Compound & Symmetry & Theory & Density [g/cm³] & Average distance from each atom to its closest neighbor [angstrom] & Unit-cell parameter a [angstrom] & Length of lattice vector b [angstrom] & Cell length c [angstrom] & Average bond length from Rh to its 12 closest atoms [angstrom] \\
\hline
Ru3Co3Rh2 & Pmm2 & r2SCAN & 11.20 & 2.574 & 2.671 & 4.196 & 9.077 & 2.625 \\